DFT results

HSE06+D3(BJ) predicts that HfTeSe4 (space group C2/m) has a calculated band gap of 0.90 eV.